| formula | symmetry | case | theory | electron affinity [eV] |
|---|---|---|---|---|
| (10-10) Cd2Pb4Se5Te surface | P-3m1 | 3.7 Å thick film | r²SCAN | 3.82 |
| (110) NiHfGe surface | F-43m | 12.3 Å thick film | LDA | 4.31 |